Simulation summary

formula; theory; remark; carbon-nitrogen distance in the activated complex (bond being broken) [Å]; transition-state imaginary-mode wavenumber with immobile slab atoms, sign dropped [cm⁻¹]; net adsorbate charge at the transition state from Bader analysis [e]; ZPE difference between transition state and initial state [eV]
reaction CN* → C* + N* on Si-terminated ZrSi2(021) (axes c < a < b); rev-vdW-DF2; -; 1.95; 366; -3.17; -0.06
the reaction CH2NH2* → CH2* + NH2* on Si-terminated tetragonal WSi2(112); rev-vdW-DF2; -; 2.02; 547; -1.05; -0.10
reaction CH3NH* → CH3* + NH* on Si-terminated PtSi(011) (axes b < a < c); rev-vdW-DF2; -; 2.36; 522; -0.91; -0.13
the reaction CH3NCH* → CH3N* + CH* on Al/Sc-terminated Al3Sc(111); rev-vdW-DF2; -; 2.02; 456; -2.55; -0.10
decomposition of adsorbed CHNH to adsorbed CH and adsorbed NH on the Pt(111) surface; rev-vdW-DF2; -; 1.76; 389; -0.42; -0.08
decomposition of adsorbed CHNH2 to adsorbed NH2 and adsorbed CH on the Co(0001) surface; rev-vdW-DF2; -; 1.96; 392; -0.58; -0.08
CH3CH(CH3)NC(CH3)NC(CH)CH3(a) → CH3CH(CH3)NC(CH3)N(a) + CH3CCH(a), CoSi(100), Co/Si termination; rev-vdW-DF2; -; 2.15; 295; -1.74; -0.08
the reaction CH3C(CH2)(CH3)NH2* → CH3C(CH2)CH3* + NH2* on N/Ti-terminated TiN(100); rev-vdW-DF2; -; 2.24; 270; -0.58; -0.11
CH3N(ads) → CH3(ads) + N(ads) on the Rh(111) surface; rev-vdW-DF2; -; 1.93; 523; -0.52; -0.10
CCNC(a) → C2(a) + CN(a), CoAl(110), Al/Co termination; rev-vdW-DF2; -; 1.89; 331; -2.24; -0.02
elementary step CNH2* → NH2* + C* on the Si-terminated (111) surface of C54-TiSi2; rev-vdW-DF2; -; 1.96; 379; -2.29; -0.07
elementary step *CH2C(CH)N → *CH2CCH + *N on the Ni/Si-terminated (010) facet of NiSi in the cell setting with b < a < c; rev-vdW-DF2; -; 2.19; 363; -2.54; -0.09
CHNH(a) → CH(a) + NH(a), RhAl(110), Al/Rh termination; rev-vdW-DF2; -; 2.02; 360; -1.58; -0.09
CH2NH2(ads) → CH2(ads) + NH2(ads) on RuAl(100) with Al termination; rev-vdW-DF2; a stray imaginary mode, so a lower structure may lie near; 2.85; 176; -1.52; -0.23
splitting of chemisorbed CCN into adsorbed C2 and a nitrogen adatom on Al-terminated θ-CuAl2(001); rev-vdW-DF2; -; 2.12; 239; -3.86; -0.08
CH3NH(a) → CH3(a) + NH(a), Ti5Si3(0001), Si/Ti termination; rev-vdW-DF2; the program warned about an electronic state; 1.95; 576; -0.91; -0.11
splitting of chemisorbed HCN into adsorbed CH and a nitrogen adatom on Si-terminated NbSi2(10-12); rev-vdW-DF2; the barrier may be far too high, as the path may not begin at the reactant's lowest pose; 1.78; 512; -2.43; -0.09
dissociation of adsorbed CN into C and N adatoms on the Al-terminated Al3Ti(110) surface; rev-vdW-DF2; -; 2.02; 359; -3.56; -0.04
dissociation of adsorbed CH2N into adsorbed CH2 and an adsorbed N atom on Al-terminated γ-TiAl(110); rev-vdW-DF2; -; 2.00; 446; -2.68; -0.09
the reaction CH3C(C)(CH3)NH2* → CH3C(C)CH3* + NH2* on Ni(111); rev-vdW-DF2; -; 2.04; 456; -0.43; -0.11
elementary reaction CH3NH* → CH3* + NH* on the Sc–Si termination of ScSi(010) (indices for a cell with c < a < b); rev-vdW-DF2; -; 2.16; 512; -1.14; -0.15
CH2NH2(ads) → CH2(ads) + NH2(ads) on CoSi2(111) with Si termination; rev-vdW-DF2; -; 2.09; 396; -0.74; -0.13
reaction CH2NCH* → CH2N* + CH* on Mo/Si-terminated tetragonal MoSi2(110); rev-vdW-DF2; -; 2.16; 254; -2.16; -0.09
splitting of chemisorbed CH2N into adsorbed CH2 and a nitrogen adatom on Si-terminated TaSi2(10-12); rev-vdW-DF2; -; 1.90; 535; -1.97; -0.07
CH2N* → CH2* + N* on ε-TaN(10-11) (N-terminated); rev-vdW-DF2; -; 2.22; 318; -1.67; -0.07
CH3NH(a) → CH3(a) + NH(a), NiAl(110), Al/Ni termination; rev-vdW-DF2; -; 1.98; 585; -1.10; -0.12
decomposition of adsorbed CH2NH to adsorbed CH2 and adsorbed NH on the Mo(110) surface; rev-vdW-DF2; -; 1.96; 523; -1.14; -0.09
CHNH2(ads) → NH2(ads) + CH(ads) on NiSi2(111) with Si termination; rev-vdW-DF2; -; 2.21; 334; -1.37; -0.10
splitting of an adsorbed CN species into atomic C and atomic N, both adsorbed on Ru(10-11); rev-vdW-DF2; -; 1.76; 510; -1.29; -0.06
the reaction CNH* → NH* + C* on Ni-terminated δ-Ni2Si(100) (axes b < a < c); rev-vdW-DF2; -; 2.12; 282; -1.81; -0.07
decomposition of adsorbed CH3C(CH)(CH3)NH2 to adsorbed CH3C(CH)CH3 and adsorbed NH2 on the Cu(111) surface; rev-vdW-DF2; -; 2.23; 305; -0.59; -0.14